Simulation summary

compound & space group & theory & result \\
\hline
Th2Al & I4/mcm & DFT-r2SCAN & EFG tensor eigenvalue Vzz for Th -48.6 ×10²¹ V/m²; quadrupole asymmetry parameter for thorium 0.35; magnitude of the Th quadrupole coupling constant 3658 MHz; highest Th NQR frequency 1073 MHz; EFG tensor eigenvalue Vzz for Al 1.24 ×10²¹ V/m²; quadrupole asymmetry parameter for aluminum 0.00 \\
monoclinic SrB2O4 & Cc, no. 9 & DFT-r2SCAN & EFG tensor eigenvalue Vzz for Sr -7.47 ×10²¹ V/m²; quadrupole asymmetry parameter for strontium 0.50; magnitude of the Sr quadrupole coupling constant 55.1 MHz; highest Sr NQR frequency 9.00 MHz \\